DFT results

Compound	Symmetry	Case	Functional	Substitution energy [eV]
ordered Al0.25Ga0.75N	P-43m	magnesium replacing aluminum, 1 of 4 replaced	DFT (r2SCAN)	3.2